First-principles data

compound, symmetry, case, functional, remark, vacuum work function [eV]
(112̄0) Hf₂Ni₄ZnGa surface, P3̄m1, 10.1 Å slab, hybrid DFT (HSE06), -, 4.35
Rh₂B, -, "film with its surfaces parallel to the (001) planes, ~8 Å thick, outermost Rh replaced by Au", DFT (r2SCAN), -, 5.06
V7Mo2, C2/m, "(100) surface, 9.0 Å film", hybrid DFT (HSE06), -, 3.76
Ta2NbRu, Fm-3m, "(110) surface, 6.8 Å film", HISS+SOC, -, 4.71
(110) MoCo₃Al₂ surface, P4/mmm, 3.9 Å slab, PBEsol+SOC, -, 4.65
(100) ScTi₂PtN surface, I4/mcm, 5.7 Å slab, DFT-PBEsol, -, 3.02
(110) La₂Rh₂Au surface, Cmmm, 7.6 Å slab, hybrid DFT (HSE06), -, 2.57
(100) Nb₃W₃Mo₂ surface, Immm, 9.0 Å slab, optB88-vdW, -, 4.23
TaSnSe4, C2/m, "sheet, 3 layers", TASK, doubtful, 5.17
(112̄0) Sc₄PtAu₂Zn surface, R3̄m, 11.7 Å slab, vdW-DF2, -, 4.04
Hf3Ti2In, -, "(010) film, about 13 Å thick ({110} on the underlying tetragonal axes)", DFT-PBEsol, -, 4.11
Sn, -, "film with its surfaces parallel to the (110) planes, thickness ≈ 8 Å", hybrid DFT (HSE06), -, 4.15